At the r2SCAN+rVV10 level, GST415 [Immm] shows an atomic volume of 27.0 Å^3/atom.

At the DFT-r2SCAN level, Mn<sub>2</sub>Ni<sub>9</sub>Ge [P4/mmm] shows a bare intraband plasma frequency ħω_p of 4.85 eV, a minimum Drude plasma frequency over polarization directions of 4.68 eV, a lowest plasmon energy ħω_pl of 12.75 eV, a plasmonic figure of merit −ε′/ε″ at 633 nm of 0.15, an absorptance averaged over the solar spectrum in the opaque limit of 37 % and a visible light transmittance of a 10 nm film of 17 %.

According to DFT-r2SCAN, Tm<sub>2</sub>Zn<sub>17</sub> [P6<sub>3</sub>/mmc] has an occupation n_5d per Tm atom of 3.1, an occupied Tm 5d band center relative to the Fermi level of -2.24 eV, an occupation n_3d per Zn atom of 10 and an occupied Zn 3d band center relative to the Fermi level of -7.83 eV.

At the DFT-r2SCAN level, Ba<sub>3</sub>Zn<sub>2</sub>Sn<sub>2</sub> [C2/m] shows a ΔH<sub>f</sub> of -0.54 eV per atom.

According to DFT-r2SCAN, YScO<sub>2</sub>S [P4mm] has an occupation n_4d per Y atom of 1.3, an occupied Y 4d band center relative to the valence band maximum of -2.89 eV, an occupation n_3d per Sc atom of 1.3, an occupied Sc 3d band center relative to the valence band maximum of -2.95 eV, an occupation n_2p per O atom of 4.9 and an occupied O 2p band center relative to the valence band maximum of -2.83 eV.

According to DFT-r2SCAN, LiBa<sub>2</sub>Si<sub>3</sub> [Fddd] has a Pugh's ratio B/G of 1.32, a longitudinal wave velocity of 4.75 km/s, a shear wave velocity of 2.92 km/s, an average speed of sound of 3.22 km/s, a θ<sub>Debye</sub> of 319 K and a κ<sub>min</sub> of 0.65 W m-1 K-1.

According to DFT-r2SCAN, Hf<sub>4</sub>Al<sub>11</sub>Si [Pmmm] has an interband ε<sub>2</sub> at 0.5 eV of 38, an interband ε<sub>2</sub> at 0.75 eV of 27, an interband ε<sub>2</sub> at 1 eV of 30, an interband ε<sub>2</sub> at 1.25 eV of 28, an interband ε<sub>2</sub> at 1.5 eV of 32 and an interband ε<sub>2</sub> at 2 eV of 31.

At the DFT-r2SCAN level, Sc<sub>4</sub>FeIr [C2/c] shows an average Bader charge of Sc of 1.33 e, an average Bader charge of Fe of -2.11 e and an average Bader charge of Ir of -3.21 e.

According to r2SCAN+U, RbCr<sub>3</sub>O<sub>8</sub> [C2/m] has an elastic modulus c<sub>11</sub> of 50.3 GPa, an elastic modulus c<sub>12</sub> of 25.1 GPa, an elastic modulus c<sub>13</sub> of 8.0 GPa, an elastic modulus c<sub>22</sub> of 132 GPa, an elastic modulus c<sub>23</sub> of 26.9 GPa and an elastic modulus c<sub>33</sub> of 45.4 GPa.

According to DFT-r2SCAN, Ba<sub>5</sub>Yb<sub>8</sub>Zn<sub>4</sub>O<sub>21</sub> [I4/m] has a valence-band separation E<sub>v1</sub> − E<sub>v2</sub> within the VBM spin channel of 0.10 eV.

At the DFT-r2SCAN level, Rb<sub>3</sub>Ag<sub>2</sub>F<sub>9</sub> [P-3m1] shows a V<sub>zz</sub> at the Ag nucleus of 0.28 ×10²¹ V/m² and an EFG asymmetry (Ag) of 0.00.

According to DFT-r2SCAN, Ba<sub>6</sub>MgIn<sub>3</sub> [P2<sub>1</sub>/m] has an average Bader charge of Ba of 0.95 e, an average Bader charge of Mg of -1.08 e and an average Bader charge of In of -1.55 e.